DFT results

1. scandium–krypton neutral-atom pair in isolation, lowest electronic state found, relative to the separated-atom limit: scalar-relativistic CCSD(T) (remark: not checked against measurements) two-body interaction energy at 0.4 Å separation 2617.4 eV, two-body interaction energy at 0.45 Å separation 1840.3 eV, two-body interaction energy at 0.5 Å separation 1334.1 eV, two-body interaction energy at 0.6 Å separation 766.0 eV, two-body interaction energy at 0.7 Å separation 479.1 eV, two-body interaction energy at 0.8 Å separation 312.2 eV
2. bromine–ruthenium neutral-atom pair in isolation, lowest electronic state found, relative to the separated-atom limit: scalar-relativistic CCSD(T) (remark: not checked against measurements) two-body interaction energy at 1 Å separation 180.0 eV, two-body interaction energy at 1.1 Å separation 112.2 eV, two-body interaction energy at 1.2 Å separation 70.29 eV, two-body interaction energy at 1.3 Å separation 43.82 eV, two-body interaction energy at 1.4 Å separation 27.02 eV, two-body interaction energy at 1.5 Å separation 16.28 eV
3. titanium–lead neutral-atom pair in isolation, lowest electronic state found, relative to the separated-atom limit: scalar-relativistic PBE0 (remark: not checked against measurements) two-body interaction energy at 0.7 Å separation 768.8 eV, two-body interaction energy at 0.8 Å separation 463.2 eV, two-body interaction energy at 0.9 Å separation 291.8 eV
4. ruthenium–cadmium neutral-atom pair in isolation, lowest electronic state found, relative to the separated-atom limit: scalar-relativistic MP2 (remark: not checked against measurements) two-body interaction energy at 0.4 Å separation 5733.7 eV, two-body interaction energy at 0.45 Å separation 4100.6 eV, two-body interaction energy at 0.5 Å separation 3034.1 eV, two-body interaction energy at 0.6 Å separation 1735.3 eV, two-body interaction energy at 0.7 Å separation 1000.8 eV, two-body interaction energy at 0.8 Å separation 581.7 eV